ωB97M-V//ωB97X-D3(BJ) predicts that the gas-phase reaction HfCpCl3 + SiH3NHSiH3 → Hf(N(SiH3)2)CpCl2 + HCl (second reactant: a molecular model of an imide bridge; surface modeled: silicon nitride) has a κ_Eckart (highest TS, 100 °C) of 1, a κ_Eckart (highest TS, 200 °C) of 1, a κ_Eckart (highest TS, 300 °C) of 1 and a κ_Eckart (highest TS, 400 °C) of 1.
ωB97M-V//ωB97X-D3(BJ) gives gas-phase H2 activation by MoBr4 through oxidative addition to yield MoH2Br4 a singlet-path transmission coefficient κ (Eckart tunneling, highest TS, 100 °C) of 1, a singlet-path transmission coefficient κ (Eckart tunneling, highest TS, 200 °C) of 1, a singlet-path transmission coefficient κ (Eckart tunneling, highest TS, 300 °C) of 1 and a singlet-path transmission coefficient κ (Eckart tunneling, highest TS, 400 °C) of 1.
ωB97M-V//ωB97X-D3(BJ) predicts that the vapor-phase conversion of SiBr4 and SiCl3 into SiBr3 and SiBrCl3 by an abstraction mechanism has a κ_Eckart (highest TS, 100 °C) of 1, a κ_Eckart (highest TS, 200 °C) of 1, a κ_Eckart (highest TS, 300 °C) of 1 and a κ_Eckart (highest TS, 400 °C) of 1.
ωB97M-V//ωB97X-D3(BJ) predicts that gas-phase SiH2Cl2 activation by W(CO)5 through oxidative addition to yield WH(SiHCl2)(CO)5 has a κ_Eckart (highest TS, 100 °C) of 1, a κ_Eckart (highest TS, 200 °C) of 1, a κ_Eckart (highest TS, 300 °C) of 1 and a κ_Eckart (highest TS, 400 °C) of 1.
ωB97M-V//ωB97X-D3(BJ) predicts that the vapor-phase conversion of TaF5 and SiCl3 into TaF4 and SiCl3F by an abstraction mechanism has a κ_Eckart (highest TS, 100 °C) of 1, a κ_Eckart (highest TS, 200 °C) of 1, a κ_Eckart (highest TS, 300 °C) of 1 and a κ_Eckart (highest TS, 400 °C) of 1.
ωB97M-V//ωB97X-D3(BJ) predicts that the protolytic elimination of CH3CHCH2 from Rh(CH2CHCH2)3 + H2O2 to form Rh(CH2CHCH2)2(OOH) in the gas phase has a κ_Eckart (highest TS, 100 °C) of 2.4, a κ_Eckart (highest TS, 200 °C) of 1.8, a κ_Eckart (highest TS, 300 °C) of 1.5 and a κ_Eckart (highest TS, 400 °C) of 1.4.
ωB97M-V//ωB97X-D3(BJ) gives the exchange reaction NbCl5(g) + Si2H6(g) → NbHCl4(g) + SiH3SiH2Cl(g) a κ_Eckart (highest TS, 100 °C) of 1, a κ_Eckart (highest TS, 200 °C) of 1, a κ_Eckart (highest TS, 300 °C) of 1 and a κ_Eckart (highest TS, 400 °C) of 1.
ωB97M-V//ωB97X-D3(BJ) gives the gas-phase reaction MoO2Br2 + Si(OH)(NH2)3 → MoO2(OSi(NH2)3)Br + HBr (second reactant: a molecular model of a silanol on nitride; surface modeled: silicon nitride) (remark: another of the model's groups binds in the highest saddle, which may lie too low) a κ_Eckart (highest TS, 100 °C) of 1, a κ_Eckart (highest TS, 200 °C) of 1, a κ_Eckart (highest TS, 300 °C) of 1 and a κ_Eckart (highest TS, 400 °C) of 1.
ωB97M-V//ωB97X-D3(BJ) predicts that the gas-phase reaction between OsO4 and HCHO yielding the addition product OsO2(HCOO)(OH) has a κ_Eckart (highest TS, 100 °C) of 2.9, a κ_Eckart (highest TS, 200 °C) of 1.9, a κ_Eckart (highest TS, 300 °C) of 1.5 and a κ_Eckart (highest TS, 400 °C) of 1.3.
ωB97M-V//ωB97X-D3(BJ) predicts that gas-phase CH3OH activation by PtCl2(CO) through oxidative addition to yield PtH(CH3O)Cl2(CO) has a κ_Eckart (highest TS, 100 °C) of 1.4, a κ_Eckart (highest TS, 200 °C) of 1.2, a κ_Eckart (highest TS, 300 °C) of 1.2 and a κ_Eckart (highest TS, 400 °C) of 1.1.
ωB97M-V//ωB97X-D3(BJ) gives the protolytic elimination of HF from SiF4 + HCOOH to form SiF3OCHO in the gas phase a κ_Eckart (highest TS, 100 °C) of 1, a κ_Eckart (highest TS, 200 °C) of 1, a κ_Eckart (highest TS, 300 °C) of 1 and a κ_Eckart (highest TS, 400 °C) of 1.
ωB97M-V//ωB97X-D3(BJ) predicts that the gas-phase reaction HCl + cyclo[NHSiH2NHSiH2] → NH2SiH2NHSiH2Cl (second reactant: a molecular model of a silazane ring of two Si; surface modeled: silicon nitride) has a κ_Eckart (highest TS, 100 °C) of 1, a κ_Eckart (highest TS, 200 °C) of 1, a κ_Eckart (highest TS, 300 °C) of 1 and a κ_Eckart (highest TS, 400 °C) of 1.
ωB97M-V//ωB97X-D3(BJ) predicts that the gas-phase reaction between MoO2I2 and SiH4 yielding the addition product MoH(O)(SiH3O)I2 has a κ_Eckart (highest TS, 100 °C) of 1.1, a κ_Eckart (highest TS, 200 °C) of 1.1, a κ_Eckart (highest TS, 300 °C) of 1 and a κ_Eckart (highest TS, 400 °C) of 1.
ωB97M-V//ωB97X-D3(BJ) predicts that the gas-phase addition MoO2F2 + HI → MoO(OH)F2I has a κ_Eckart (highest TS, 100 °C) of 2.6, a κ_Eckart (highest TS, 200 °C) of 1.8, a κ_Eckart (highest TS, 300 °C) of 1.5 and a κ_Eckart (highest TS, 400 °C) of 1.3.
ωB97M-V//ωB97X-D3(BJ) predicts that the gas-phase protolysis AlH(CH3)2 + N2H4 → Al(NH2NH)(CH3)2 + H2 has a κ_Eckart (highest TS, 100 °C) of 1.6, a κ_Eckart (highest TS, 200 °C) of 1.4, a κ_Eckart (highest TS, 300 °C) of 1.3 and a κ_Eckart (highest TS, 400 °C) of 1.2.
ωB97M-V//ωB97X-D3(BJ) gives the protolytic elimination of HF from MoF6 + HI to form MoF5I in the gas phase a κ_Eckart (highest TS, 100 °C) of 1.6, a κ_Eckart (highest TS, 200 °C) of 1.4, a κ_Eckart (highest TS, 300 °C) of 1.2 and a κ_Eckart (highest TS, 400 °C) of 1.2.